r²SCAN predicts that the (110) surface plane of Al4 Ir5 W1 [P4/mmm, No. 123] (t_film = 8.2 Å) has a surface energy of 2.5 J/m2.
optB86b-vdW predicts that the (100) surface plane of Al1 Ca1 Cu1 [I4/mmm, No. 139] (t_film = 8.6 Å) (remark: doubtful: it includes the strain energy of another functional's geometry) has a surface energy of 1.1 J/m2.
r²SCAN predicts that the (110) surface plane of Mo4 W3 [C2/m, No. 12] (t_film = 8.6 Å) has a surface energy of 3.4 J/m2.
GGA-PBEsol predicts that the (10-11) surface of Fe3Ge2 [R-3m] (12.5 Å film) has a surface energy of 1.7 J/m2.
r²SCAN predicts that the (110) surface plane of Al2 Co1 Ir1 [P4/mmm, No. 123] (t_film = 6.2 Å) has a surface energy of 2.3 J/m2.
PET-MAD-S 1.6 (machine-learned potential) predicts that the (110) surface plane of La1 Mg5 Sr4 [P4/mmm, No. 123] (t_film = 11.5 Å) has a surface energy of 0.5 J/m2.
HSE12 predicts that the (10-10) surface plane of N3 Ru1 Ta2 [P-62m, No. 189] (t_film = 4.4 Å) (remark: doubtful: it includes the strain energy of another functional's geometry) has a surface energy of 3.6 J/m2.
EAM (force field) predicts that the (11-20) surface plane of Al3 Cu4 [R3m, No. 160] (t_film = 5.4 Å) has a surface energy of 1.3 J/m2.
HSE predicts that the (010) surface plane of Mg1 Rh1 Y1 [Pnma, No. 62] (t_film = 8.1 Å) (remark: doubtful: it includes the strain energy of another functional's geometry) has a surface energy of 1.2 J/m2.
GGA-PBEsol predicts that the (110) surface plane of Mg2 O8 Si3 [C2/m, No. 12] (t_film = 9.4 Å) has a surface energy of 1.3 J/m2.
MACE-MPA-0 (machine-learned potential) predicts that the (010) surface plane of Ag3 O4 [P21/c, No. 14] (t_film = 4.6 Å) has a surface energy of 0.7 J/m2.
GGA-PBEsol predicts that the (100) surface plane of C2 Co1 Sc1 [P4/nmm, No. 129] (t_film = 15.0 Å) has a surface energy of 2.5 J/m2.